Simulation summary

1. amorphous In-Ga oxide (In:Ga = 2:1), O atom (of a hydroxyl; neighbours In at 2.18 Å (which has 5 O), In at 2.18 Å (6 O); H at 0.968 Å; 0.97 Å from the defect) at interstitial H (charge -1; as a hydroxyl; nearest metals In at 2.5 Å, In at 2.6 Å, In at 2.7 Å, Ga at 2.8 Å and Ga at 3.1 Å): LAK on r²SCAN geometries (remark: such values missed their lab check; a learned potential made the glass; metals trap two of the electrons, and in HSE06 such forms are almost never as stable as charge +1; includes a lasting rearrangement of the glass; the sign means little, as η is near 1) C_Q(¹⁷O) 6.80 MHz, asymmetry parameter of the nuclear quadrupole interaction 0.97
2. amorphous phase of In-Ga-Zn-O with 1:3:6 cation stoichiometry, O atom (bonded to 1 In and 3 Zn at 1.96 to 2.11 Å), defect-free, quenched sample 7: r²SCAN (remark: such values missed their lab check; a learned potential made the glass) C_Q(¹⁷O) 1.16 MHz, asymmetry parameter of the nuclear quadrupole interaction 0.75
3. amorphous ternary oxide containing indium and zinc in a mole ratio of 1 to 1, O atom (bonded to 2 In and 2 Zn; 2.82 Å from the defect) at an O vacancy (charge 0; the missing O was bonded to 1 In and 3 Zn; nearest metals In at 1.5 Å, Zn at 1.9 Å, Zn at 2.2 Å, Zn at 2.9 Å and Zn at 3.3 Å): HSE06 on r²SCAN geometries (remark: such values missed their lab check; a learned potential made the glass) C_Q(¹⁷O) -1.26 MHz
4. amorphous In-Ga oxide (In:Ga = 1:5), O atom (of a hydroxyl; neighbours Ga at 1.87 Å (which has 4 O), Ga at 1.99 Å (5 O); H at 0.969 Å; 0.97 Å from the defect) at interstitial H (charge +1; as a hydroxyl; nearest metals Ga at 2.4 Å, Ga at 2.5 Å, Ga at 2.6 Å, Ga at 3.0 Å and Ga at 3.4 Å): HSE06 on r²SCAN geometries (remark: such values missed their lab check; a learned potential made the glass; the sign means little, as η is near 1) C_Q(¹⁷O) 6.93 MHz, asymmetry parameter of the nuclear quadrupole interaction 0.94